* rhombohedral Rb2SiTe3O12 (space group R-3m, No. 166): r2SCAN per-atom electron population of the occupied Te(5p) states 1.3, VBM-referenced center of mass of the occupied Te 5p partial DOS -6.19 eV, per-atom electron population of the occupied O(2p) states 5.1, VBM-referenced center of mass of the occupied O 2p partial DOS -2.78 eV
* hexagonal SnIrHf (space group P-62m, No. 189): r2SCAN per-atom electron population of the occupied Hf(5d) states 2.9, Hf 5d-band center vs. EF (occupied states) -3.06 eV, per-atom electron population of the occupied Ir(5d) states 8.1, Ir 5d-band center vs. EF (occupied states) -3.30 eV, per-atom electron population of the occupied Sn(5s) states 1.3, Sn 5s-band center vs. EF (occupied states) -8.80 eV
* rhombohedral NpB2C (space group R-3m, No. 166): r2SCAN per-atom electron population of the occupied Np(6d) states 2.2, Np 6d-band center vs. EF (occupied states) -4.28 eV, per-atom electron population of the occupied Np(5f) states 4.0, Np 5f-band center vs. EF (occupied states) -1.15 eV, per-atom electron population of the occupied B(2p) states 2.3, B 2p-band center vs. EF (occupied states) -4.75 eV
* hexagonal Ga5NiLu3 (space group P-62m, No. 189): r2SCAN per-atom electron population of the occupied Lu(5d) states 2.2, Lu 5d-band center vs. EF (occupied states) -2.77 eV, per-atom electron population of the occupied Lu(4f) states 14, Lu 4f-band center vs. EF (occupied states) -4.95 eV, per-atom electron population of the occupied Ni(3d) states 8.8, Ni 3d-band center vs. EF (occupied states) -2.22 eV